First-principles data

Crystal & Space group & Case & Functional & Result \\
\hline
La2Pd2In & P4/mbm & (201) surface, ending in Pd over La & DFT-r2SCAN & surface energy γ 0.90 J/m2 \\
(11-20)-oriented Sr$_{2}$YSbO$_{6}$ surface & No. 148 & O-terminated, with O and O beneath, from the bulk band edges & DFT-r2SCAN & ionization potential 6.43 eV \\